{"compound": "dangling bond of As3≡Ga• type near the GaAs(110)/HfO2 interface", "system": "1.0 Å into the GaAs from interface 2, the lower (110) face of GaAs against HfO2, total charge 0, reaction: Ga• + NH3 → Ga-NH2 + H", "method": "HSE06 hybrid DFT", "remark": "one path at one site in one model; the released atom ends up bonded, not free; not checked against measurements", "energy of the transition state relative to the neutral dangling bond alone and NH3 in the gas [eV]": 1.27, "energy of the final state relative to the neutral dangling bond alone and NH3 in the gas [eV]": 0.29}
{"compound": "Si DB with three O nearest neighbours near the Si(001)/SiO2 interface (model #2)", "system": "2.6 Å into the amorphous SiO2 from interface 1, total charge 0, reaction: Si• + NH3 → Si-NH2 + H", "method": "r2SCAN+rVV10", "remark": "one path at one site in one model; the bonds that change differ from those named; the released atom ends up bonded, not free; only one step of a longer route, starting from an intermediate; not checked against measurements", "energy of the transition state relative to the neutral dangling bond alone and NH3 in the gas [eV]": -0.20, "energy of the final state relative to the neutral dangling bond alone and NH3 in the gas [eV]": -1.11}
{"compound": "Ge dangling bond backed by two Si and one Ge near the interface of SiO2 on relaxed Si0.5Ge0.5(001)", "system": "0.9 Å into the Si0.5Ge0.5 from interface 1, total charge 0, reaction: Ge• + NH3 → Ge-NH2 + H", "method": "r2SCAN+rVV10", "remark": "one path at one site in one model; the bonds that change differ from those named; the released atom ends up bonded, not free; not checked against measurements", "energy of the transition state relative to the neutral dangling bond alone and NH3 in the gas [eV]": 0.59, "energy of the final state relative to the neutral dangling bond alone and NH3 in the gas [eV]": 0.50}
{"compound": "Si dangling bond back-bonded to two O and one Ge near the SiO2/Ge(001) interface", "system": "1.1 Å into the amorphous SiO2 from interface 2, total charge 0, reaction: Si• + NH3 → Si-NH2 + H", "method": "r2SCAN meta-GGA", "remark": "one path at one site in one model; the bonds that change differ from those named; the released atom ends up bonded, not free; not checked against measurements", "energy of the transition state relative to the neutral dangling bond alone and NH3 in the gas [eV]": 0.07}